First-principles data

[r2SCAN] Ca1 Cl4 Na2 (Pbam, orthorhombic): computed energy gap = 5.95 eV